DFT results

Within HSE06, the point defect Va_{Co}⁰ in CoPSc (Pnma) (vs. pure elements, 24 atoms/cell) (remark: doubtful: it includes the strain energy of another functional's geometry) is found to have a formation energy of -2.04 eV.
The point defect Va_{Al}⁰ (next to 3 N) in Al5AsN4 (Cm) (vs. pure elements, 30 atoms/cell) was studied in SevenNet-0 (machine-learned potential), where its formation energy equals 3.63 eV.
Within r2SCAN, the point defect O_{i}⁰ in filled skutterudite EuFe4P12 (vs. pure elements, 34 atoms/cell) (remark: doubtful: it includes the strain energy of another functional's geometry) is found to have a formation energy of 0.07 eV.
Within PET-OMat-S (machine-learned potential), the point defect Sc_{Rh}⁰ in BCu2Rh4Sc2 (I4/mmm) (vs. pure elements, 36 atoms/cell) is found to have a formation energy of 1.10 eV.
A neutral In vacancy (next to 1 As and 3 Sb) in InGa2AsSb2 (Pm) (24-atom cell, from the pure elements) was studied in r²SCAN+D3(BJ)-ATM (remark: doubtful), where its formation energy equals 2.32 eV.
The point defect As_{Cu}⁰ in As2CsCu2Rb3 (Pm) (vs. pure elements, 32 atoms/cell) was studied in N12 (remark: doubtful: it includes the strain energy of another functional's geometry), where its formation energy equals 0.09 eV.
A neutral Sb vacancy (site 3 of 3) in Sr2CaPd3Sb4 (P-4m2) (30-atom cell, from the pure elements) was studied in r²SCAN+SOC (remark: doubtful: it includes the strain energy of another functional's geometry), where its formation energy equals 1.97 eV.
Within r2SCAN, the point defect In_{Ni}⁰ (site 1 of 2) in InNi6Sb (P-6m2) (vs. pure elements, 24 atoms/cell) is found to have a formation energy of 1.15 eV.
Within r2SCAN, the point defect H_{i}⁰ in tetragonal perovskite NbO3Sr (I4/mcm) (vs. pure elements, 30 atoms/cell) is found to have a formation energy of 1.10 eV.
Within r²SCAN+D3(BJ)-ATM, the point defect Te_{S}⁰ (site 1 of 7) in Nb2S7TeW2 (P3m1) (vs. pure elements, 36 atoms/cell) (remark: doubtful: it includes the strain energy of another functional's geometry) is found to have a formation energy of 1.52 eV.
The point defect Fe_{Pt}⁰ in Fe3Mn2Ni2Pt (Pm) (vs. pure elements, 32 atoms/cell) was studied in r2SCAN, where its formation energy equals 1.26 eV.
Within optB86b-vdW, a neutral Si-on-Ge antisite in Ti3Ni3Ge2Si (P-62m) (27-atom cell, from the pure elements) (remark: doubtful: it includes the strain energy of another functional's geometry) is found to have a formation energy of -0.36 eV.